Calculated properties

compound  symmetry  case  functional  inversion energy by r2SCAN (negative if inverted) [eV]
TiIrZnAl  F-43m  -  r2SCAN with spin-orbit coupling  1.00
rhombohedral GeAs$_2$Te$_4$  R-3m, no. 166  -  r2SCAN with spin-orbit coupling  0.12
Tl5S2Br  I4/mcm  -  r2SCAN with spin-orbit coupling  0.59
hexagonal CsBaBi  P6$_3$/mmc, no. 194  -  r2SCAN with spin-orbit coupling  0.65
Rb2NiP2  Cmcm  -  r2SCAN with spin-orbit coupling  0.97
half-Heusler TaIrSn  -  -  r2SCAN with spin-orbit coupling  1.88
tetragonal La$_2$Co$_2$O$_3$Se$_2$  I4/mmm, no. 139  spins: c  r2SCAN with spin-orbit coupling  0.86